{"formula": "gas-phase reaction WH6 + NH3 → WH5(NH2) + H2", "xc": "r2SCAN-D4//PBE0-D3(BJ)", "remark": "not checked against measurements; the reactants first form a complex; the barrier from the reactants' complex may be much higher", "single-step enthalpy of the transition state relative to separated reactants at 298 K [kJ mol⁻¹]": -15.2}
{"formula": "Pd3 cluster adsorbed on monolayer WSe₂", "case": "lowest form found, unreacted with the surface", "xc": "DFT (PBEsol)", "remark": "the same calculation in r2SCAN+rVV10 missed its lab check", "Eb/n relative to isolated adatoms (positive = attractive) [eV]": 0.20, "energy cost of splitting off one atom as an isolated adatom [eV]": 0.49, "formation energy per atom relative to the bulk metal [eV]": 1.85, "binding energy per atom relative to free atoms (positive = bound) [eV]": 2.59}
{"formula": "amorphous In-Zn mixed oxide with a molar In-to-Zn ratio of 1:2", "case": "O atom (neighbours Zn at 1.98 Å (which has 4 O), In at 2.06 Å (5 O), In at 2.10 Å (5 O); 2.53 Å from the defect) at an O vacancy (charge 0; the missing O was bonded to 2 In and 2 Zn; nearest metals In at 2.0 Å, Zn at 2.0 Å, Zn at 2.1 Å, In at 2.4 Å and Zn at 3.4 Å)", "xc": "r2SCAN ΔSCF", "remark": "not checked against measurements; a learned potential made the glass; it may ionize in a larger cell", "ΔBE(O 1s) relative to the O mean in the defect-free film [eV]": -0.17}
{"formula": "the aqueous cleavage of the Ti-N bond of Ti(OH)3-NHTi(OH)3 (a cluster model of the oxidised surface of a nitride of Ti) by H3PO4", "case": "3 further explicit waters, etchant at 1 mol/L, a path on which the metal first binds the new group", "xc": "LC-ωPBE-D3(BJ)/SMD//B3LYP-D4", "remark": "this method missed its lab check; the metal has fewer neighbors than in many solids, so may react far more easily than its film; the metal may hold too few waters; ωB97M-V's barriers on metals are below measured ones; forms with a further bridge, which can be much lower, were left out", "free energy of activation ΔG_act (25 °C, max. rise from reactants or any prior minimum) [kJ mol⁻¹]": 42.6, "decadic logarithm of the Eyring–Polanyi rate per bond in s⁻¹ at 25 °C with etchant at 1 mol dm⁻³": 5.3}
{"formula": "rock-salt AlN co-doped with 4.17 at.% Zn and 2.08 at.% Ta (cation basis)", "case": "stress-free, one quasi-random Al45Zn2TaN48 cell", "xc": "DFT (PBEsol)", "remark": "the same calculation in r2SCAN+rVV10 missed its lab check", "relative energy with respect to the wurtzite phase [meV per formula unit]": 220.9}
{"formula": "α-Al₂O₃", "sg": "R3̄c, rhombohedral", "case": "carbon-for-oxygen substitution, charge -1, spin 1/2, about C2 symmetry, nucleus: O with 4 Al at 1.85 to 1.96 Å, 2.73 Å from the atom with the most spin, mean of 2 alike", "xc": "r2SCAN on HSE06 geometries", "remark": "in a test radical the isotropic part was over 25% off the all-electron value", "isotropic ¹⁷O HFCC [MHz]": -33.0, "¹⁷O anisotropic hfi parameter (A∥ − a)/2 [MHz]": -5.97}
{"formula": "Ge3≡Ge• dangling bond near the GeO₂/Ge(001) interface", "case": "1.5 Å into the Ge from interface 2, total charge 0, reaction: Ge• + H2 → Ge-H + H", "xc": "DFT (r2SCAN)", "remark": "one path at one site in one model; the released atom ends up bonded, not free; the reactants have a lower arrangement; not checked against measurements", "Ea (forward) [eV]": 0.77}
{"formula": "V_O with 2 added F near the a-HfO₂/a-In₃GaZn₂O₈ interface", "case": "0.1 Å into the amorphous HfO2 from interface 1", "xc": "hybrid DFT (HSE06)", "remark": "one site in one model", "net spin magnetic moment in charge state +1 [μ_B]": 1, "maximum Hirshfeld spin moment on a single atom (O), charge state +1 [μ_B]": 0.82}